| crystal | space group | functional | result |
|---|---|---|---|
| hafnium platinum selenide HfPt2Se6 | C2/m | MACE-MPA-0+D3(BJ) (machine-learned potential) | lowest optical phonon frequency at Γ (imaginary shown as negative) 28.14 cm⁻¹ |
| BaPb | Cmcm | PET-MAD-S 1.6 (machine-learned potential) | V/N 42.1 Å3/atom |